- gas-phase oxidative addition Pt(CH3)2(cod) + HI → PtH(CH3)2(cod)I, cod: 1,5-cyclooctadiene: PBE0-D3(BJ)//ωB97X-D3(BJ) (remark: the same calculation in ωB97M-V missed its lab check on activation energies) activation enthalpy at 298 K (from separated reactants, singlet path) 31.5 kJ/mol
- unsupported 6-cation-layer ZrO2 (010) slab cleaved from the monoclinic P21/c phase, H2O coverage of 2 per 27 Å² on each side: one-shot HSE06 on r2SCAN+rVV10 orbitals and geometries (remark: not checked against measurements) energy relative to the bulk monoclinic (P21/c) phase and free H2O at 0 K -20.3 meV per cation